Computed values

orthorhombic WMoSSe3 (Pmc2_1, #26), free-standing 2D crystal, 3 layers by HSE12+SOC (remark: doubtful) → ionisation energy 5.81 eV
orthorhombic Ti3AlO (Cmcm, #63), neutral point defect V_Ti (15-fold site), 30-atom cell by HISS → D(E) averaged from about 0.4 eV below to about 0.4 eV above E_F 0.401 states/eV per atom
trigonal Pt2AuTe3 (P-3m1, #164), point defect Se_Te, 1 in 18 by PBEsol → D(E) averaged from about 0.4 eV below to about 0.4 eV above E_F 0.395 states/eV per atom
orthorhombic Ag2ClF2 (0 0 1) (Fddd, #70), 4.7 Å film by r2SCAN → D(E) averaged from about 0.2 eV below to about 0.2 eV above E_F 0.445 states/eV per atom